formula & space group & method & conduction-band effective mass [m_0] \\
\hline
HgRuBr2F4 & C2/m & r2SCAN+rVV10 & 29.00 \\
C14H18Br2I2N2 & P-1 & r2SCAN+rVV10 & 45.00 \\
In4Te3Se & Pmn21 & r2SCAN+rVV10 & 0.29 \\
Ba6ZrS8 & Fm-3m & r2SCAN+rVV10 & 0.73 \\
Ba2AgUO6 & C2/m & r2SCAN & 10.00 \\
Ba2VO3(PO4) & Cm & r2SCAN & 6.70 \\
BaSrZn2F8 & I-4 & r2SCAN & 0.57 \\
Ca2Al3Si3O13 & P21/m & r2SCAN & 2.70 \\
Rb2ZrSiO5 & Pnma & r2SCAN & 1.40 \\
Fr2NaUCl6 & Fm-3m & r2SCAN+U & 0.65 \\
AuAlS2 & P63/mmc & r2SCAN & 0.32 \\
HgGeI4 & C2/m & r2SCAN+rVV10 & 0.49 \\
FrZnGaF6 & Imma & r2SCAN & 0.45 \\
Sr2HgO2Br2 & C2/m & r2SCAN & 0.51 \\
Mg2NF & R-3m & r2SCAN & 0.34 \\
KPbCr2F9 & Pnma & r2SCAN+U & 4.40 \\
Cs4Ti3S14 & C2/c & r2SCAN+rVV10 & 2.10 \\
Ba3Dy2O5Cl2 & I4/mmm & r2SCAN & 0.65 \\
LiGdNiPb & F-43m & r2SCAN & 0.74 \\
Mg4GeSe6 & Cc & r2SCAN+rVV10 & 0.28 \\
monoclinic CuNb2O6 & - & r2SCAN & 10.00 \\
PuF3 & P63/mmc & r2SCAN & 19.00 \\
RbZn4Sb3O12 & R3 & r2SCAN & 0.29 \\
C22H34CoN2O20Zn & P-1 & r2SCAN+U+rVV10 & 9.20 \\